First-principles data

BAl₃AsSb₃ (P3m1, no. 156); HSE06; calculated band gap 0.0 eV
Heusler YPd₂Sb; MACE-MPA-0 (machine-learned potential); shear modulus (Hill average) 9.54 GPa; Young's modulus (Hill average) 27.71 GPa; elastic constant C11 96.82 GPa; elastic constant C12 95.52 GPa; elastic constant C44 28.76 GPa; Poisson's ratio (Hill average) 0.452
LaSc₃O₆ (Imm2, no. 44), -0.5% biaxial strain parallel to (010); r2SCAN; electron effective mass 2.12 electron masses
C₂N₂ (cyanogen) (Pbca, no. 61), pressurized to 0.5 GPa; rev-vdW-DF2; electron effective mass 2.18 electron masses
CS₂ (carbon disulfide) (Cmce, no. 64), +4.5% biaxial strain parallel to (010); HSE06+D3; volume 31 Å³ per atom
Cu₉Cd₂Ge (P4/mmm, no. 123); MACE-MPA-0 (machine-learned potential); bulk modulus 113 GPa
Na₂H₄AlO₄Cl (P4/nmm, no. 129); DD-r2SCANH; calculated smallest direct gap 9.076 eV
Ag₃Sb₂ (Ibam, no. 72); MACE-MPA-0 (machine-learned potential); formation energy 0.1 eV per atom
V3PdCu (I4mm), -1.5% biaxial strain in the (001) plane; r2SCAN; strain normal to the (001) plane 1.905 %
BaMoSe₃ (P6₃/mmc, no. 194), pressurized to 4 GPa; MS1; magnetic moment 0.3 μB per atom
Ti₄RuCo₄Ni (P4/mmm, no. 123), -1.5% biaxial strain parallel to (001); r2SCAN; lattice constant a 2.970 Å; lattice constant c 14.05 Å; density 7.862 g/cm³; mean distance to the nearest neighbour 2.500 Å; shortest distance from Ru to its first shell of neighbours 2.617 Å; longest distance from Ru to its first shell of neighbours 2.985 Å
Ge3Se2Te (P3m1); r2SCAN+rVV10; shear modulus (Hill average) 27.30 GPa; Young's modulus (Hill average) 66.54 GPa; elastic constant C11 106.1 GPa; elastic constant C12 26.15 GPa; elastic constant C13 24.29 GPa
Co₅Pd₂ (Immm, no. 71), moments aligned ferromagnetically; r2SCAN (remark: doubtful: it includes the strain energy of another functional's geometry); formation energy 0.0 eV per atom
KFeTa₂O₆ (Fm3̄m, no. 225); MACE-MPA-0 (machine-learned potential) (remark: not the ground state; without LO-TO splitting); highest zone-center phonon 855 cm⁻¹
ordered Ge₀.₅Si₀.₅O₂ (C2, no. 5); rigid-ion Morse (force field); volume 18 Å³ per atom
Cu4CoSi2S7 (C2); TASK (remark: not the ground state); electron effective mass 2.41 electron masses
Y₈Te₃ (R3̄m, no. 166), pressurized to 2 GPa; PET-MAD-S 1.6 (machine-learned potential); volume 31 Å³ per atom
RhCoRu₂Ni₂ (Cm, no. 8), pressurized to 8 GPa; LDA; density of states within about 0.4 eV of the Fermi level 1.457 states/eV per atom; spin polarisation near the Fermi level -5.03 %; largest spin moment on one atom 0.972 μB
211 MAX phase Ti₂AlC, -2% uniaxial strain parallel to [11̄00]; r2SCAN; volume 14 Å³ per atom
SrBi₂S₆ (P3̄1m, no. 162); HSE06; calculated smallest direct gap 0.774 eV
NiAs-type BaO (P63/mmc), -1.6% biaxial strain in the (11-20) plane; revM06; onset of strong absorption (10 per μm) 6.278 eV; reflectance at 589 nm 9.826 %; refractive index at 589 nm 1.913; extinction coefficient at 589 nm 0.000; refractive index at 193 nm 2.359; extinction coefficient at 193 nm 0.162; vs experiment: unstrained BaO (rock-salt, Fm-3m): refractive index = 1.98 (at 589 nm)
Cs₂Au₂HfSe₄ (C222, no. 21); DD-RSH-CAM; calculated band gap 2.4 eV
Fe₃PtNi₄ (C2/m, no. 12); PBEsol; lattice constant a 8.008 Å; lattice constant b 3.555 Å; lattice constant c 7.157 Å; density 10.88 g/cm³; mean distance to the nearest neighbour 2.467 Å; β of the conventional cell 116.5 °
Sc₂NbSb (Ama2, no. 40); PET-OMAD-S (machine-learned potential); bulk modulus 88 GPa